Calculated properties

At the r2SCAN + harmonic transition-state theory level, diffusion of interstitial C in NbSi2 [P6_222] (fastest diffusion direction, in the (001) plane, p(CH4) = p(H2) = 1 bar, assuming a dilute solution and no compound formation) (remark: not checked against measurements) shows a base-10 logarithm of the permeability in atoms per meter per second at 100 °C of -37.5, a base-10 logarithm of the permeability in atoms per meter per second at 400 °C of -8.5 and a base-10 logarithm of the permeability in atoms per meter per second at 800 °C of 5.2.